Within r²SCAN+U, monoclinic Cl6In2NpTl [C2/m, monoclinic] is found to have a site moments (Np) of 3.69 μB.
Within r²SCAN+U, orthorhombic CuLiMnO4 [Imma, orthorhombic] is found to have a site moments (Cu) of -0.98 μB and a site moments (Mn) of 2.66 μB.